Simulation summary

Formula & Symmetry & Case & Method & Result \\
\hline
Y8Al & No. 139 & - & GGA-PBEsol & cell length a 10.43 Å; lattice parameter c 4.772 Å; crystal density 4.719 g/cm³; average nearest-neighbour interatomic distance 3.362 Å; closest atom–atom distance 3.308 Å \\
Sr2CuNi3Sb4 & No. 21 & Ni-site Pt (5-fold site), 1 out of 9 & GGA-PBEsol & cell length a 6.343 Å; cell length b 6.355 Å; lattice parameter c 10.26 Å; doped-site bond distance d_avg, averaged over the 5 nearest neighbours 2.681 Å; relative change in mean atomic volume 1.357 % \\
V3Mo3B4 & No. 5 & vanadium-site Cr (6-fold site), 1 out of 9 & r2SCAN meta-GGA & cell length a 8.243 Å; cell length b 8.246 Å; lattice parameter c 3.088 Å; doped-site bond distance d_avg, averaged over the 6 nearest neighbours 2.276 Å; relative change in mean atomic volume -0.445 % \\
palmierite-type K2PbMo2O8 & - & - & HSE06 hybrid DFT & cell length a 6.074 Å; lattice parameter c 20.89 Å; crystal density 4.517 g/cm³; average nearest-neighbour interatomic distance 1.948 Å; mean Mo–neighbor distance (4 nearest neighbors) 1.760 Å \\
Rh7Ga & No. 225 & Ga-site Cd, 1 out of 4 & r2SCAN meta-GGA & cell length a 7.623 Å; doped-site bond distance d_avg, averaged over the 12 nearest neighbours 2.749 Å; relative change in mean atomic volume 1.021 % \\
MoB & No. 15 & Mo-site Au, 1 out of 14 & r2SCAN meta-GGA & cell length a 3.177 Å; cell length b 8.510 Å; lattice parameter c 3.082 Å; doped-site bond distance d_avg, averaged over the 7 nearest neighbours 2.428 Å; relative change in mean atomic volume 1.142 % \\
Mo3Ni & No. 223 & Ni-site Co, 1 out of 8 & r2SCAN meta-GGA & cell length a 4.856 Å; doped-site bond distance d_avg, averaged over the 12 nearest neighbours 2.712 Å; relative change in mean atomic volume -0.050 % \\
MoO3-II & - & O-site Si (site 3 of 3), 1 out of 24 & r2SCAN+rVV10 & cell length a 3.881 Å; cell length b 3.718 Å; lattice parameter c 7.215 Å; doped-site bond distance d_avg, averaged over the 2 nearest neighbours 1.632 Å; relative change in mean atomic volume 1.616 % \\
Hf2GaC & No. 166 & - & r2SCAN meta-GGA & cell length a 3.279 Å; lattice parameter c 20.78 Å \\
β-U2N3 & - & U-site Zr, 1 out of 12 & GGA-PBEsol & cell length a 3.646 Å; lattice parameter c 5.653 Å; doped-site bond distance d_avg, averaged over the 7 nearest neighbours 2.331 Å; relative change in mean atomic volume -0.969 % \\
Ti2W2AlC3 & No. 186 & C-site B (site 1 of 3), x_B = 16.7% & r2SCAN meta-GGA & cell length a 3.040 Å; lattice parameter c 23.75 Å; doped-site bond distance d_avg, averaged over the 6 nearest neighbours 2.185 Å; relative change in mean atomic volume 0.898 % \\
Y3Sb2Se & P-3m1 & I substituting for Se, 1 in 4 & r2SCAN meta-GGA & cell length a 4.333 Å; lattice parameter c 10.50 Å; doped-site bond distance d_avg, averaged over the 6 nearest neighbours 3.174 Å; relative change in mean atomic volume 1.915 % \\
Mn3N2 & No. 123 & Mn-site Lu (14-fold site), 1 out of 24 & GGA-PBEsol & cell length a 2.832 Å; lattice parameter c 11.96 Å; doped-site bond distance d_avg, averaged over the 2 nearest neighbours 2.132 Å; relative change in mean atomic volume 4.642 % \\
Sc3ZnAl3Ge2 & No. 157 & Ge-site Sn, 1 out of 6 & r2SCAN meta-GGA & cell length a 6.855 Å; lattice parameter c 3.963 Å; doped-site bond distance d_avg, averaged over the 9 nearest neighbours 2.872 Å; relative change in mean atomic volume 2.082 % \\
SrNiCu2 & No. 160 & - & r2SCAN meta-GGA & cell length a 4.135 Å; lattice parameter c 15.44 Å; crystal density 5.958 g/cm³; average nearest-neighbour interatomic distance 2.520 Å; closest atom–atom distance 2.399 Å \\
scheelite-type YVO4 & - & vanadium-site Sb, 1 out of 4 & r2SCAN meta-GGA & cell length a 5.091 Å; lattice parameter c 11.16 Å; doped-site bond distance d_avg, averaged over the 4 nearest neighbours 1.883 Å; relative change in mean atomic volume 1.911 % \\